Simulation summary

Task: estimate the DFT-r2SCAN result for α-indium iodate (at 300 K).
Answer: frequency ω at which the normalized cumulative κL of 100 nm grains reaches 50% 32 cm⁻¹ and frequency ω at which the normalized cumulative κL of 100 nm grains reaches 90% 163 cm⁻¹

Task: estimate the r²SCAN+U result for CaMn3O(PO4)3 [#11] (at 300 K).
Answer: intragrain lattice thermal conductivity along a for a grain size of 100 nm 1.1 W/mK, grain-interior phonon thermal conductivity parallel to b at 100 nm grain size 3.0 W/mK and κL ∥ c (within one 100 nm grain) 1.4 W/mK

Task: estimate the DFT-r2SCAN result for CdZnS2 [Pna21] (remark: signs depend on the cell's orientation).
Answer: piezoelectric tensor component e15 0.18 C m⁻², piezoelectric tensor component e24 0.17 C m⁻², piezoelectric tensor component e31 0.21 C m⁻², piezoelectric tensor component e32 0.23 C m⁻² and piezoelectric tensor component e33 -0.35 C m⁻²

Q: What does DFT-r2SCAN give for ZnIn2GeO6 [R3] (remark: signs depend on the cell's orientation)?
A: The Pockels coefficient r13 is -3.48 pm/V, the Pockels coefficient r33 is -3.17 pm/V, the Pockels coefficient r51 is -0.69 pm/V, the Pockels coefficient r11 is -0.62 pm/V, the Pockels coefficient r22 is -0.32 pm/V and the Pockels coefficient r41 is 0.19 pm/V.